Calculated properties

Calculations on wurtzite ZnO(10-10) (initially clean) at a coverage of 8.9 HCl/nm² (surface area of 1.34 nm² per cell) with r2SCAN+rVV10 (remark: a rebuilt layer, which a real surface needn't reach; from a provisional projection) yield a pre-modification mean ICOHP of the back bonds to Zn that survive, at surface O that becomes bonded to 1 added H of -2.33 eV and a final-state average ICOHP of the unbroken back bonds to Zn of surface O atoms having 1 added H neighbors of -2.00 eV.